Calculated properties

SrAuAl4Ge2 (space group R-3m) was studied in DFT (r2SCAN), where its Fermi-level density of states g(E_F) in the presence of SOC equals 0.17 per eV per atom.
Ta2PtS6 (space group C2/m) was studied in r²SCAN+rVV10, where its Fermi-level density of states g(E_F) in the presence of SOC equals 0.12 per eV per atom and its cohesive energy per atom with spin-orbit coupling (SOC) equals 5.40 eV per atom.